First-principles data

Formula  System  Functional  Remark  Mean energy of the minority-spin W d level in the conduction band (above the valence band edge) [eV]  Bottom of the minority-spin W d level in the conduction band (above the valence band edge) [eV]  Top of the minority-spin W d level in the conduction band (above the valence band edge) [eV]  Occupancy of the minority-spin W d level in the conduction band [%]  Share on W of the minority-spin W d level in the conduction band [%]
SnO₂:W (P42/mnm, 4.17% of the Sn sublattice, [W] = 1.1×10²¹ cm⁻³)  regularly spaced neutral dopants, constrained to the pristine r2SCAN cell, no SO coupling  LAK on r2SCAN geometries  not checked against measurements; dopant states pin the Fermi level, so the carrier count is an estimate  4.33  4.04  4.73  0.0  66
InGaZnO₄ (space group R3m) doped with 1.4×10²¹ cm⁻³ W on 11.1% of the Zn sites  layered Ga/Zn ordering, periodically repeated neutral impurities of Cs symmetry, r2SCAN lattice of the pure host crystal, spin-orbit coupling not included  HSE06 on r2SCAN geometries  not checked against measurements  6.16  5.58  6.63  0.0  54
In₂O₃ (cubic, Ia-3) with a substitutional W content of 9.5×10²⁰/cm³ (3.12% of In lattice sites)  periodically repeated neutral dopants, site with 6 O neighbors and point symmetry 2, r2SCAN lattice constants of the pristine host, no SOC  r²SCAN  not checked against measurements; another form is close in energy, and other methods may prefer it  4.71  4.27  5.20  0.0  47
C2/m β-Ga₂O₃ with 4.17% W-for-Ga substitution (1.6×10²¹ dopants per cm³)  neutral dopant in a periodic supercell, site coordinated by 6 O, undoped r2SCAN lattice parameters, Cs site symmetry, without SOC  TASK on r2SCAN geometries  not checked against measurements  7.26  6.86  7.64  0.0  56
In2O3 (Ia-3) with W on 6.25% of the In sites (1.9×10²¹ cm⁻³)  periodic array of neutral dopants, site beside 6 O, at the undoped r2SCAN lattice, site symmetry 2, no spin-orbit coupling  TASK on r2SCAN geometries  not checked against measurements; another form is close in energy, and other methods may prefer it  5.96  5.27  6.68  0.0  55